Calculated properties

rhombohedral Sc2VMoC4 (space group R-3m), (01-12) surface plane; r²SCAN; work function Φ: 2.94 eV
cubic AcHO (space group F-43m), temperature: 300, mass of: H, mass: 19.0; Boltzmann equation in r²SCAN, with H's mass set to 19; average lattice thermal conductivity at 300 K (BTE, r2SCAN) with the atomic mass of one element changed: 15.35 W/m-K; lattice thermal conductivity along the most conductive direction at 300 K (BTE, r2SCAN, atomic mass of one element changed): 15.35 W/m-K; smallest principal component of the lattice thermal conductivity tensor at 300 K from the Boltzmann transport equation with r²SCAN and a modified mass for one element: 15.35 W/m-K; lattice thermal conductivity anisotropy κ_max/κ_min at 300 K with one element's mass changed (BTE, r2SCAN): 1.00; isotopically pure average lattice thermal conductivity at 300 K (r2SCAN, BTE, one element's mass changed): 15.36 W/m-K; mean relative phonon linewidth at 300 K (BTE, r2SCAN, one element's mass changed): 2.14 %